DFT results

Formula, Symmetry, Theory, Energy of mixing from Cu2ZnSnS4 and Cu2ZnSnSe4 in the Pmn21 structure [meV/atom]
ordered Cu2ZnSnSe3.5S0.5, No. 1, r2SCAN0, 3.493